[r2SCAN+rVV10] rearranged m-ZrO₂(001) slab with HBr adsorbed on the bare surface at an areal density of 5.6 nm⁻², 1.07 nm² cell (remark: a rebuilt layer, which a real surface needn't reach; from a provisional projection): ⟨ICOHP⟩ of intact O–Zr back bonds, before modification, surface O sites taking up 1 added H = -6.64 eV, mean ICOHP per intact O–Zr back bond in the modified surface, surface O carrying 1 added H = -4.46 eV